DFT results

At the HSE level, Pb4SiGe3 (Pmm2, orthorhombic) shows a V/N of 30.3 A^3/atom. At the GAM level, Sc2InGa3N6 (P-3m1) shows a V/N of 11.1 A^3/atom. According to LDA, Rb4Se3S (P3m1, trigonal) has a V/N of 33.0 A^3/atom. According to SG4, B19 NbPt (uniaxial strain ε = +0.8% along [001]) has a V/N of 15.9 A^3/atom. According to MACE-MPA-0+D3(BJ) (machine-learned potential), Ag2N2C2SO (Pm, monoclinic) (remark: doubtful: it relaxed to a cell whose proportions differ from the given one's by over 8%) has a V/N of 16.9 A^3/atom. According to PET-MAD-S 1.6+D3(BJ) (machine-learned potential), BeZn2Te3 (P3m1, trigonal) (P = 1 GPa) has a V/N of 25.6 A^3/atom. According to GGA-PBEsol, MgZn4SSe4 (R3m, rhombohedral) (P = 4.5 GPa) has a V/N of 21.0 A^3/atom. At the LDA level, MgGeP2O8 (C2/m, monoclinic) shows a V/N of 10.2 A^3/atom.